DFT results

The Nb-O pair (Nb_{Hf}–O_{i}) in baddeleyite-type hafnium(IV) oxide (charge -2, spin 1/2, about C1 symmetry, nucleus: O with 2 Hf at 2.02 to 2.10 Å and 1 Nb at 2.05 Å, 2.05 Å from the atom with the most spin) was studied in r2SCAN on HSE06 geometries, where its ¹⁷O quadrupolar coupling constant CQ equals -1.72 MHz and its spin-up minus spin-down electron count in the atom's Voronoi cell equals 0.038 electrons.